DFT results

We ran r2SCAN ΔSCF on HSE06 geometries on the mean line of the regular Si atoms inside the amorphous SiO2 on the channel's lower face in a stack of HfO₂/SiO₂ bilayer on (001) silicon (remark: one small model of the interface; the frozen core made Si's shifts 12% too large in test molecules; includes this model's interface dipole) and found that its ΔBE(Si 2p) vs. the mean in the Si interior is 4.01 eV.
We ran HSE06 ΔSCF on a Si atom (bonded to 1 H at 1.52 Å, 1 O at 1.72 Å and 3 Si at 2.35 to 2.43 Å; bonded to the added H; 0.5 Å into the Si from the interface) at interstitial H (charge -1; 0.1 Å into the Si from the interface) in a stack of SiO₂/Si(110) (remark: atoms' shifts narrowly missed their lab check; one small model of the interface; the frozen core made Si's shifts 12% too large in test molecules) and found that its Si 2p core-level shift relative to the mean binding energy inside defect-free Si is -0.13 eV.
When a Si atom (bonded to 2 O at 1.65 to 1.67 Å, 1 N at 1.77 Å and 1 Si at 2.32 Å; 1.5 Å from the defect's centre; 2.4 Å into the amorphous SiO2 from the interface at the Si face (0001) of 4H-SiC) at an O vacancy (charge 0; 3.0 Å into the amorphous SiO2 from the interface at the Si face (0001) of 4H-SiC) in a stack of nitrided SiO2 on the polar faces of 4H-SiC is calculated with HSE06 ΔSCF (remark: atoms' shifts narrowly missed their lab check; one small model of the interface; the frozen core made Si's shifts 12% too large in test molecules), the Si 2p BE shift vs. the same atom without the defect is -0.97 eV.
We ran r2SCAN ΔSCF on a complex of a fluorine substitutional on oxygen and an oxygen vacancy in low quartz (O₂Si) (charge -1, atom: Si with 3 O at 1.68 to 1.75 Å, 1 F at 1.72 Å and 1 Si at 2.37 Å, 1.2 Å from the defect) (remark: such values missed their lab check; the frozen core may make Si's shifts 10 to 20% too large) and found that its Si 2p core-level shift relative to the perfect crystal is -2.01 eV, its initial-state contribution to the Si 2p core-level shift relative to the perfect crystal is -1.47 eV and its core-hole screening component of the silicon 2p XPS chemical shift vs. the defect-free crystal is -0.54 eV.